r²SCAN predicts that rhombohedral Ga3GdO6 [R3] ([0001] axis strained uniaxially by -2.4%) has an atomic volume of 11 Å3/atom. r2SCAN+D3(BJ)-ATM gives Na3VS2Se2 [Cmm2] (remark: doubtful) a hole eff. mass (directional harmonic avg.) of 4.093 m₀.